Computed values

Cs2AgGaCl6 (space group P4/mmm) by PBEsol → unit-cell edge length a 5.054 Å, length of lattice vector c 10.38 Å, theoretical density 4.110 g/cm³, average nearest-neighbor distance 2.657 Å
monoclinic Nb3Co3SnGeSi2 (space group Pm, no. 6), +2% [100] uniaxial strain by rev-vdW-DF2 (remark: doubtful: the cells may differ in a second way, such as a distortion that only some of them made, so their differences needn't come from the stated change) → electronic density of states near the Fermi level (within about 0.2 eV) 0.884 states/eV per atom
hexagonal SnSSe (space group P6_3mc, no. 186), -1.5% equibiaxial strain in (0001) by PBE0@PBE → calculated direct band gap 2.297 eV
rhombohedral Ca2SrP2O8 (space group R-3m, no. 166) by r²SCAN → hole effective mass (harmonic mean over directions) 1.957 m_e
tetragonal Ta2Cr2TiC5 (space group I4/mmm, no. 139) by LAK (remark: doubtful: it includes the strain energy of another functional's geometry) → formation enthalpy -0.38 eV atom⁻¹
tetragonal TaVC2 (space group P4/mmm, no. 123) by PBEsol → theoretical density 10.60 g/cm³, average nearest-neighbor distance 2.153 Å, unit-cell edge length a 3.052 Å, length of lattice vector c 4.305 Å, average C-site bond length (6 nearest neighbors) 2.156 Å
orthorhombic ordered Cd0.25Mg0.75Se0.25Te0.75 (space group Pmm2, no. 25) by r²SCAN (remark: doubtful: it includes the strain energy of another functional's geometry) → formation enthalpy -1.00 eV atom⁻¹
rhombohedral Li3Fe3PdO8 (space group R-3m, no. 166) by rSCAN → highest spin moment of any atom 4.082 μ_B
cubic KFe2S6 (space group Fd-3m, no. 227), pressurized to 2 GPa by PBE (remark: not the ground state) → unit-cell edge length a 11.26 Å, theoretical density 3.194 g/cm³, average nearest-neighbor distance 2.350 Å, d_min(Fe–first shell) 2.246 Å, longest Fe–neighbour distance in the first coordination sphere 2.246 Å, relative volume change -4.455 %
TaMoS2Se2, two-dimensional structure, biaxially strained in plane by +1% by MACE-MPA-0 (machine-learned potential) → strain energy per atom 2.193 meV/atom, average in-plane stress σ2D (+ tensile, − compressive) 1.071 N/m
Nb3CrO8 (space group Immm) by LDA → electronic density of states near the Fermi level (within about 0.4 eV) 0.372 states/eV per atom, spin polarization around the Fermi energy -30.19 %, highest spin moment of any atom 2.533 μ_B
antiperovskite Cr3GaN by LDA → formation enthalpy -0.48 eV atom⁻¹